compound; symmetry; case; theory; remark; result
Ag5Cu3; I4mm; (100) surface, 9.9 Å film; WC; doubtful: it includes the strain energy of another functional's geometry; surface formation energy 1.39 J/m^2
Ta1 W1; R3; -; SG4; -; "density of electronic states g(E) within roughly 0.4 eV on either side of the Fermi level 0.895 states/eV per atom; ΔE_mix vs. Pm-3n Ta and Pm-3n W -6.825 meV per atom"
HfV2WN2; P4mm; (110) surface, 8.7 Å film; MS1; -; density of electronic states g(E) within roughly 0.2 eV on either side of the Fermi level 0.609 states/eV per atom
As1 Sc4 Se2 Te2; C2/m; -; BEEF-vdW; -; cell volume per atom 25.1 Å^3/atom